Computed values

With r²SCAN+U, we obtain for orthorhombic Ag2NiCl4 (No. 65) a mean electron effective mass of 5.80 electron masses.

With r2SCAN, we obtain for monoclinic MgAl4O7 (No. 15) a mean electron effective mass of 0.42 electron masses.

With r2SCAN, we obtain for tetragonal Zn3BeSe4 (No. 121) a mean electron effective mass of 0.17 electron masses.

Calculations on Cs4Ta2S11 (Pca21) with r²SCAN+rVV10 yield a mean electron effective mass of 2.60 electron masses.

Calculations on fingerite (Cu11V6O26) with r2SCAN yield a mean electron effective mass of 33.00 electron masses.

With r²SCAN+rVV10, we obtain for Ca3BN2I3 (R32) a mean electron effective mass of 0.75 electron masses.

With r²SCAN+rVV10, we obtain for monoclinic ZnIn2Te2Se2 (No. 5) a mean electron effective mass of 0.16 electron masses.

With r²SCAN+rVV10, we obtain for monoclinic InGa2Br8 (No. 12) a mean electron effective mass of 4.20 electron masses.

Calculations on monoclinic Mg2CrNb2O8 (No. 15) with r²SCAN+U yield a mean electron effective mass of 6.40 electron masses.

With r²SCAN+U+rVV10, we obtain for CoHfCl6 (C2/c) a mean electron effective mass of 14.00 electron masses.

With r²SCAN+rVV10, we obtain for trigonal (CH3NH3)2AgInBr6 (No. 147) a mean electron effective mass of 0.97 electron masses.

Calculations on tetragonal CuBe2GaSe4 (No. 121) with r2SCAN yield a mean electron effective mass of 0.49 electron masses.